First-principles data

## Cd2SSe (space group Pmn21), [100], [010] shear strain component = +2.4%
LDA results
mean distance to the nearest neighbour: 2.513 Å
shortest distance from Se to its first shell of neighbours: 2.578 Å
longest distance from Se to its first shell of neighbours: 2.598 Å

## Re3MoO12 (space group Cmmm)
PET-OMat-S (machine-learned potential) results
bulk modulus: 226 GPa

## PtMoSe2Te2 (space group P3m1)
PBE+D3(BJ) results
calculated band gap: 0.0 eV

## IrNiGeSi (space group Pm), (001)-plane biaxial strain: -2.25%
LDA results
density of states within about 0.2 eV of the Fermi level: 0.341 states/eV per atom

## indium(II) telluride, sheet
PBE+D4 results
ionization energy: 5.1 eV

## Cr3PtN (space group Pm-3m), (111)-plane biaxial strain: +3.6%
GGA-PBEsol results
density of states within about 0.2 eV of the Fermi level: 1.358 states/eV per atom
spin polarisation near the Fermi level: 4.86 %
largest spin moment on one atom: 0.483 μB

## ScInN2 (space group R-3m)
mBJ results
hole mass (harmonic mean over directions): 0.497 m_e

## Ga3NP2 (space group P3m1)
GGA-PBE results
lattice constant a: 3.690 Å
lattice constant c: 9.041 Å
density: 4.441 g/cm³
mean distance to the nearest neighbour: 2.180 Å